Calculated properties

r2SCAN gives CsSrF₃ (cesium strontium trifluoride) in #227 a theoretical minimum direct band gap of 5.29 eV.
r2SCAN+rVV10 gives K₂Cu₄Te₃ in #189 a theoretical minimum direct band gap of 0.65 eV.
r2SCAN+U with independent particles and r2SCAN+U's gap, where absorption reaches 1 per μm gives Li2CrVO4 in C2/m (gap: own, wavelength: 589, thickness: 500) (remark: by direct transitions alone, 0.35 eV above the indirect gap) an optical absorption edge taken at α = 1 μm⁻¹ of 1.49 eV.
PBE gives Li₅Zn₂Al in #11 a magnetization M of 0.00 Bohr magnetons per atom.
r2SCAN gives K₂MnSe₂ in #72 a theoretical band gap of 2.61 eV.
r2SCAN predicts that Ti₃CuN in #63 has a volume of 13.0 Å³ per atom.
r2SCAN+U predicts that KMn₃O₆ in #63 has a density ρ of 3.52 g/cm³.
HSE06 predicts that AuGeAs in C2 has a theoretical minimum direct band gap of 0.77 eV.
r2SCAN predicts that ZrCo₃B₂ in #191 has a rigidity modulus of 145 GPa and a Young's modulus E of 367 GPa.
r2SCAN gives Fe2AuF3 in C2 a magnetization M of 0.00 Bohr magnetons per atom.
r2SCAN predicts that LaNiIr₄ in #46 has a volume of 17.0 Å³ per atom.
r2SCAN+rVV10 gives Na2Ca3Sb4 in P21/c a volume of 28.9 Å³ per atom.
PBEsol+DMFT at 1200 K, paramagnetic predicts that RbK2FeO4 in Fmm2 (double counting: following, kelvin: 1200) has a DMFT gap in the paramagnetic phase of 0.4 eV, a maximum persistent local magnetic moment along one axis in the paramagnetic state (DMFT) of 2.7 μ_B and a largest DMFT instantaneous on-site magnetic moment (z component) of 2.96 μ_B.
r2SCAN gives CaNi₅P₃ in #63 an enthalpy of formation of -0.77 eV atom⁻¹.
HSE06 gives HgTiO₃ (mercury titanate) in #161 a theoretical band gap of 2.79 eV.
HSE06 predicts that CuGaSi₂As₄ in #121 has a theoretical minimum direct band gap of 0.83 eV.
r2SCAN+U gives Rb₃Co₄O₈ in #1 an enthalpy of formation of -1.30 eV atom⁻¹.
PBE0 gives K₂TiF₆ (potassium hexafluorotitanate(IV)) in #164 a magnetization M of 0.00 Bohr magnetons per atom.
r2SCAN+U gives Sr₂CoSbO₆ in #2 a density ρ of 6.06 g/cm³.
r2SCAN+rVV10 predicts that MgGa₂Te₄ in #82 has a volume of 31.9 Å³ per atom.
r2SCAN gives Li3YI6 in C2 a volume of 34.4 Å³ per atom.
r2SCAN predicts that Zr₂Co₃CuSn₂ in #115 has a maximum on-site magnetic moment of 1.43 μ_B, a spontaneous magnetization of 0.28 T, an absolute value of the spin polarization at EF of 46 % and a FM stabilisation energy against the most favourable competing order of 33 meV per magnetic atom.
r2SCAN predicts that orthorhombic perovskite lanthanum gallium oxide has a theoretical band gap of 4.39 eV. In experiments on LaGaO3 (Pnma), the band gap is 4.4 eV (orthorhombic perovskite).
HSEsol gives ordered Rb₀.₅Li₀.₅AlSe₂ in #144 a magnetization M of 0.00 Bohr magnetons per atom.